Simulation summary

Calculations on zinc-blende InSb (F-43m) (at 2 GPa) with DFT (r2SCAN) yield a length of lattice vector a of 6.466 Å, a density ρ of 5.812 g/cc, an average distance from each atom to its closest neighbor of 2.800 Å, a shortest bond length from In to its first coordination sphere of 2.800 Å, a distance from indium to the furthest atom in its first coordination sphere of 2.800 Å and a volume change of -4.151 %. As measured, InSb (F-43m) at ambient pressure has a density of 5.8 g/cm³. As measured, InSb (zinc blende, F-43m) at ambient pressure has a = 6.47 Å (principal phase of zone-levelled In-Sb-Te ingot, X-ray diffraction). With DFT (PBEsol), we obtain for Al3Co4Ge (P4/mmm, tetragonal) (-2% biaxial strain in the (001) plane) a length of lattice vector a of 2.780 Å, a cell length c of 11.59 Å, a density ρ of 7.220 g/cc, an average distance from each atom to its closest neighbor of 2.423 Å, a shortest bond length from Co to its first coordination sphere of 2.412 Å and a distance from cobalt to the furthest atom in its first coordination sphere of 2.950 Å. With DFT (r2SCAN), we obtain for Fr2NbSeCl5 (I4mm) a length of lattice vector a of 7.530 Å, a cell length c of 10.67 Å, a density ρ of 4.366 g/cc, an average distance from each atom to its closest neighbor of 2.720 Å and a mean nearest-neighbour distance of Cl of 2.459 Å. Calculations on CuAuCa4 (I422, tetragonal) (-1% biaxial strain in the (001) plane) with DFT (r2SCAN) yield a length of lattice vector a of 7.158 Å, a cell length c of 6.709 Å, a density ρ of 4.065 g/cc, an average distance from each atom to its closest neighbor of 3.112 Å, a shortest bond length from Cu to its first coordination sphere of 3.112 Å and a distance from copper to the furthest atom in its first coordination sphere of 3.355 Å. With DFT (r2SCAN), we obtain for Ti3Pt (Pm-3n) a length of lattice vector a of 5.022 Å, a density ρ of 8.880 g/cc, an average distance from each atom to its closest neighbor of 2.585 Å, a shortest bond length from Pt to its first coordination sphere of 2.807 Å and a distance from platinum to the furthest atom in its first coordination sphere of 2.807 Å. In the lab, it shows a = 5.032 Å (A15). Calculations on SrIrGe2 (R-3m) (+2.25% biaxial strain in the (0001) plane) with DFT (PBEsol) yield a length of lattice vector a of 4.266 Å, a cell length c of 16.10 Å, a density ρ of 8.348 g/cc, an average distance from each atom to its closest neighbor of 2.713 Å, a shortest bond length from Sr to its first coordination sphere of 3.136 Å and a distance from strontium to the furthest atom in its first coordination sphere of 3.136 Å. With DFT (r2SCAN), we obtain for InHg2AgS4 (I-42m, tetragonal) a length of lattice vector a of 5.911 Å, a cell length c of 11.59 Å, a density ρ of 6.166 g/cc, an average distance from each atom to its closest neighbor of 2.513 Å and a mean S–neighbor distance (4 nearest neighbors) of 2.544 Å. With DFT (PBEsol), we obtain for GaRhMg (P-62m, hexagonal) a length of lattice vector a of 6.553 Å, a cell length c of 3.884 Å, a density ρ of 6.793 g/cc and an average distance from each atom to its closest neighbor of 2.575 Å.